| crystal | space group | functional | remark | excess enthalpy over a mechanical mixture of C2/m Al$_2$S$_2$Se and C2/m Al$_2$S$_2$Te [meV per atom] |
|---|---|---|---|---|
| Al$_4$S$_4$TeSe | Cm, no. 8 | HISS | doubtful: it includes the strain energy of another functional's geometry | 4.262 |